Within SevenNet-0 (machine-learned potential), Cr₃Mo₃Si₂ [R-3] is found to have a volume of 13 Å³/atom. Within PBEsol+DMFT, HgMn₃S₂Te₂ [Cm] (with the lattice vectors of HgZn₃S₂Te₂) is found to have a largest lasting moment of a d shell in the paramagnet of 4.410 μB and a largest instantaneous moment of a d shell of 4.463 μB.